Simulation summary

[DFT-PBEsol] Ta self-diffusion along the Σ7 (321)[-111] symmetric tilt grain boundary in bcc Ta (remark: the same calculation in r2SCAN missed its lab check; metastable, as the host can rebuild around the defect; may depend on the cell's width): E_m(Ta_i) along [1-45], self-interstitial = 1.90 eV